Crystal  System  Theory  Remark  Result
H_i defect in amorphous In-Hf-Zn oxide, cation ratio In:Hf:Zn = 3:1:2  145-atom supercell, sample 5, EF at the CBM, referenced to ½H2  HSE06 (relaxed in HSE06)  a learned potential made the glass; not checked against measurements; includes a lasting rearrangement of the glass  formation energy at the most stable site (charge -1, as a hydroxyl beside two trapped electrons) -0.36 eV
H_i defect in amorphous In-Sn-Zn oxide, cation ratio In:Sn:Zn = 4:1:1  150-atom supercell, sample 5, EF at the CBM, referenced to ½H2  HSE06 (relaxed in HSE06)  a learned potential made the glass; not checked against measurements; includes a lasting rearrangement of the glass  formation energy at the most stable site (charge -1, as a hydroxyl beside two trapped electrons) 0.14 eV
interstitial H in amorphous In-Ge oxide (In:Ge = 5:1)  155-atom sample no. 2, Fermi level at the conduction band minimum, against ½H2  HSE06  a learned potential made the glass; not checked against measurements  formation energy at the most stable site (charge -1, counting only the hydride at -1) 1.17 eV